Computed values

Crystal  Space group  System  Theory  Result
epsilon-ZrH2  -  -  LDA  resistivity times mean free path, ρλ (in the basal plane) 20.25 10⁻¹⁶ Ω m²; resistivity times mean free path, ρλ (along c) 18.37 10⁻¹⁶ Ω m²
Ag-Cu-Al compound AgCu2Al  P-6m2  -  PBEsol  resistivity times mean free path, ρλ (in the basal plane) 7.716 10⁻¹⁶ Ω m²; resistivity times mean free path, ρλ (along c) 9.114 10⁻¹⁶ Ω m²
kotulskite (PdTe)  P63/mmc  -  PBEsol  resistivity times mean free path, ρλ (in the basal plane) 11.67 10⁻¹⁶ Ω m²; resistivity times mean free path, ρλ (along c) 6.736 10⁻¹⁶ Ω m²
AlB2-type ScB2  P6/mmm  -  r²SCAN  resistivity times mean free path, ρλ (in the basal plane) 9.935 10⁻¹⁶ Ω m²; resistivity times mean free path, ρλ (along c) 12.13 10⁻¹⁶ Ω m²
alpha-Hf  -  -  PBEsol  resistivity times mean free path, ρλ (in the basal plane) 15.02 10⁻¹⁶ Ω m²; resistivity times mean free path, ρλ (along c) 11.29 10⁻¹⁶ Ω m²
bcc Li  -  (001) plane strained biaxially by -4.5%, remaining dimensions unchanged  PBEsol  resistivity times mean free path, ρλ (in the basal plane) 8.831 10⁻¹⁶ Ω m²; resistivity times mean free path, ρλ (along c) 8.876 10⁻¹⁶ Ω m²; energy relative to the unstrained cell 7.409 meV/atom; mean in-plane stress, positive in tension -1.486 GPa
Ca2N  R-3m  at 2 GPa  PBEsol  resistivity times mean free path, ρλ (in the basal plane) 21.09 10⁻¹⁶ Ω m²; resistivity times mean free path, ρλ (along c) 195.5 10⁻¹⁶ Ω m²
Hf2CN  R-3m  -  PBEsol  resistivity times mean free path, ρλ (in the basal plane) 10.10 10⁻¹⁶ Ω m²; resistivity times mean free path, ρλ (along c) 10.50 10⁻¹⁶ Ω m²
AlVC2 (aluminum vanadium carbide)  R-3m  cell parameters taken from AlNbC2  r²SCAN  resistivity times mean free path, ρλ (in the basal plane) 16.37 10⁻¹⁶ Ω m²; resistivity times mean free path, ρλ (along c) 17.10 10⁻¹⁶ Ω m²
In  I4/mmm  +1% biaxial strain in the (001) plane  r²SCAN  resistivity times mean free path, ρλ (in the basal plane) 6.766 10⁻¹⁶ Ω m²; resistivity times mean free path, ρλ (along c) 7.707 10⁻¹⁶ Ω m²
hexagonal NiS  -  under 5 GPa  PBEsol  resistivity times mean free path, ρλ (in the basal plane) 14.32 10⁻¹⁶ Ω m²; resistivity times mean free path, ρλ (along c) 6.954 10⁻¹⁶ Ω m²
RuVN2  P-6m2  -  r²SCAN  resistivity times mean free path, ρλ (in the basal plane) 7.702 10⁻¹⁶ Ω m²; resistivity times mean free path, ρλ (along c) 6.463 10⁻¹⁶ Ω m²
Ru2Ge3 (ruthenium germanide)  I4/mmm  -  PBEsol  resistivity times mean free path, ρλ (in the basal plane) 10.32 10⁻¹⁶ Ω m²; resistivity times mean free path, ρλ (along c) 15.28 10⁻¹⁶ Ω m²
hcp La  P63/mmc  -  PBEsol  resistivity times mean free path, ρλ (in the basal plane) 8.962 10⁻¹⁶ Ω m²; resistivity times mean free path, ρλ (along c) 7.314 10⁻¹⁶ Ω m²
Pt-Ir compound Pt3Ir  P-6m2  -  PBEsol  resistivity times mean free path, ρλ (in the basal plane) 4.358 10⁻¹⁶ Ω m²; resistivity times mean free path, ρλ (along c) 6.447 10⁻¹⁶ Ω m²
hcp Sc  P63/mmc  under 1.5 GPa  r²SCAN  resistivity times mean free path, ρλ (in the basal plane) 14.62 10⁻¹⁶ Ω m²; resistivity times mean free path, ρλ (along c) 5.047 10⁻¹⁶ Ω m²
rock-salt TiC  -  biaxial ε∥ = +1.2%, (001) plane  rev-vdW-DF2  resistivity times mean free path, ρλ (in the basal plane) 24.52 10⁻¹⁶ Ω m²; resistivity times mean free path, ρλ (along c) 25.59 10⁻¹⁶ Ω m²; energy relative to the unstrained cell 5.054 meV/atom; mean in-plane stress, positive in tension 6.670 GPa
Co-Cu-Al compound CoCuAl3  P3m1  -  r²SCAN  resistivity times mean free path, ρλ (in the basal plane) 13.08 10⁻¹⁶ Ω m²; resistivity times mean free path, ρλ (along c) 24.65 10⁻¹⁶ Ω m²; Poisson's ratio (Hill average) 0.220; longitudinal speed of sound in a polycrystal 7.317 km/s; transverse speed of sound in a polycrystal 4.382 km/s; elastic Debye temperature 600.8 K
Pt  -  biaxial ε∥ = -1.5%, (001) plane  PBE  resistivity times mean free path, ρλ (in the basal plane) 3.541 10⁻¹⁶ Ω m²; resistivity times mean free path, ρλ (along c) 3.648 10⁻¹⁶ Ω m²; energy relative to the unstrained cell 4.323 meV/atom; mean in-plane stress, positive in tension -3.587 GPa
Lu  P63/mmc  -  PBEsol  resistivity times mean free path, ρλ (in the basal plane) 13.50 10⁻¹⁶ Ω m²; resistivity times mean free path, ρλ (along c) 5.842 10⁻¹⁶ Ω m²
Pd  -  +1.2% axial strain in the [001] direction  LDA  resistivity times mean free path, ρλ (in the basal plane) 4.061 10⁻¹⁶ Ω m²; resistivity times mean free path, ρλ (along c) 4.017 10⁻¹⁶ Ω m²; energy relative to the unstrained cell 0.674 meV/atom; uniaxial stress, positive in tension 1.202 GPa
cubic NbC  -  biaxial ε∥ = +0.8%, (111) plane  PBEsol  resistivity times mean free path, ρλ (in the basal plane) 7.222 10⁻¹⁶ Ω m²; resistivity times mean free path, ρλ (along c) 7.001 10⁻¹⁶ Ω m²; energy relative to the unstrained cell 2.642 meV/atom; mean in-plane stress, positive in tension 4.718 GPa
Zr2CB  P-3m1  cell parameters taken from Zr2CN  PBEsol  resistivity times mean free path, ρλ (in the basal plane) 17.49 10⁻¹⁶ Ω m²; resistivity times mean free path, ρλ (along c) 6.376 10⁻¹⁶ Ω m²
Ru-Ag compound RuAg  R-3m  -  PBEsol  resistivity times mean free path, ρλ (in the basal plane) 4.973 10⁻¹⁶ Ω m²; resistivity times mean free path, ρλ (along c) 6.347 10⁻¹⁶ Ω m²